Task: estimate the DFT-PBE result for LiScNiSi (F-43m).
Answer: shear modulus 74 GPa and Young's modulus 180 GPa

Q: What does DFT-HSE06 give for KBrO₃ (R3m)?
A: The computed electronic band gap is 5.19 eV.

Task: estimate the DFT-PBE result for K4HgP2 (R-3m).
Answer: E_form -0.40 eV atom⁻¹

Task: estimate the DFT-r2SCAN result for RbPuO₄ (Pmmm).
Answer: volumetric mass density 5.92 g/cm^3, formation energy ΔEcp relative to the most competing phases 55 meV per atom, cohesive energy per atom 4.90 eV atom⁻¹ and DOS at EF 0.19 per eV per atom